According to RPBE on r2SCAN geometries, Be at an Ni site in a-Ni50Ta50 (averaged over sites) (remark: not checked against measurements; a learned potential made the glass; only 2 sites gave a value; sites were chosen for an easy hop of the host's atom) has a vacancy binding energy, Eb, with a neighbouring Ni vacancy (positive if attractive) of -0.19 eV and a migration barrier into a neighboring Ni vacancy of 1.44 eV.